DFT results

- Pt<sub>2</sub>GaSn in P-6m2, No. 187: DFT-r2SCAN intraband plasma frequency 7.59 eV, RMS Fermi velocity 11.1 ×10⁵ m/s, ρλ 9.71 ×10⁻¹⁶ Ω m², lowest plasma frequency ω<sub>p</sub> 5.77 eV, maximum Drude plasma frequency 8.35 eV, best-axis ρλ 8.12 ×10⁻¹⁶ Ω m²
- BaCuTe<sub>2</sub>S<sub>4</sub> in I-42m, No. 121: DFT-r2SCAN intraband plasma frequency 3.52 eV, RMS Fermi velocity 5.15 ×10⁵ m/s, ρλ 21.8 ×10⁻¹⁶ Ω m², lowest plasma frequency ω<sub>p</sub> 1.96 eV, maximum Drude plasma frequency 4.08 eV, best-axis ρλ 16.6 ×10⁻¹⁶ Ω m²
- VCr<sub>2</sub>B<sub>6</sub> in P6/mmm, No. 191: DFT-r2SCAN intraband plasma frequency 3.62 eV, RMS Fermi velocity 3.91 ×10⁵ m/s, ρλ 15.7 ×10⁻¹⁶ Ω m², lowest plasma frequency ω<sub>p</sub> 2.86 eV, maximum Drude plasma frequency 4.78 eV, best-axis ρλ 8.62 ×10⁻¹⁶ Ω m²
- YMg<sub>14</sub>Cu in P-6m2, No. 187: DFT-r2SCAN intraband plasma frequency 4.24 eV, RMS Fermi velocity 5.88 ×10⁵ m/s, ρλ 17.7 ×10⁻¹⁶ Ω m², lowest plasma frequency ω<sub>p</sub> 2.56 eV, maximum Drude plasma frequency 4.87 eV, best-axis ρλ 13.8 ×10⁻¹⁶ Ω m²
- Ti<sub>2</sub>AuSi<sub>2</sub> in P4/mbm, No. 127: DFT-r2SCAN intraband plasma frequency 2.71 eV, RMS Fermi velocity 2.88 ×10⁵ m/s, ρλ 20.8 ×10⁻¹⁶ Ω m², lowest plasma frequency ω<sub>p</sub> 2.47 eV, maximum Drude plasma frequency 3.12 eV, best-axis ρλ 16.1 ×10⁻¹⁶ Ω m²
- Pd<sub>5</sub>Bi in Cmme, No. 67: DFT-r2SCAN intraband plasma frequency 3.78 eV, RMS Fermi velocity 4.01 ×10⁵ m/s, ρλ 15.2 ×10⁻¹⁶ Ω m², lowest plasma frequency ω<sub>p</sub> 3.57 eV, maximum Drude plasma frequency 4.13 eV, best-axis ρλ 13.0 ×10⁻¹⁶ Ω m²
- AuGaSn<sub>2</sub> in R3m, No. 160: DFT-r2SCAN intraband plasma frequency 7.77 eV, RMS Fermi velocity 11.7 ×10⁵ m/s, ρλ 10.0 ×10⁻¹⁶ Ω m², lowest plasma frequency ω<sub>p</sub> 7.41 eV, maximum Drude plasma frequency 8.44 eV, best-axis ρλ 8.65 ×10⁻¹⁶ Ω m²
- Pt2Cu3Zn6 in P1: DFT-r2SCAN intraband plasma frequency 6.45 eV, RMS Fermi velocity 9.30 ×10⁵ m/s, ρλ 11.5 ×10⁻¹⁶ Ω m², lowest plasma frequency ω<sub>p</sub> 5.89 eV, maximum Drude plasma frequency 7.06 eV, best-axis ρλ 9.67 ×10⁻¹⁶ Ω m²